Task: estimate the r²SCAN result for an O atom (bonded to 2 In and 2 Ga; 3.39 Å from the defect) at interstitial H (charge +1; as a hydroxyl; nearest metals Zn at 2.5 Å, Ga at 2.5 Å, In at 2.6 Å, Zn at 2.6 Å and In at 2.9 Å) in InGaZnO4 in the amorphous phase (remark: not checked against measurements; a learned potential made the glass; includes a lasting rearrangement of the glass; without the cell's charged background, about 0.2 eV higher per unit of positive charge; with the core hole its sign may differ).
Answer: initial-state contribution to the O 1s binding energy shift from the average over O atoms in the defect-free film 0.46 eV and initial-state O 1s core-level binding energy shift relative to the same atom in the defect-free structure 0.12 eV